crystal & space group & case & functional & bulk modulus [GPa] \\
\hline
Au3 K3 Sb2 & R$\bar{3}$m & - & r2SCAN+rVV10 & 25 \\
Ir1 Pt1 Tm1 & Imma & - & DFT (PBE) & 189 \\
Y2Cu6Be9Al2 & R-3m & - & DFT (PBE) & 111 \\
LiAlH4 & Cc & - & DFT (r2SCAN) & 5 \\
H1 Na1 O1 & Pnma & - & DFT (PBE) & 20 \\
Lu3 P1 S3 & Pm$\bar{3}$m & - & DFT (r2SCAN) & 87 \\
O4 Ra1 W1 & P4/nbm & spin-paired calculation & DFT (r2SCAN) & 56 \\
Cd1 Pt2 Zn3 & Cmmm & - & DFT (r2SCAN) & 119 \\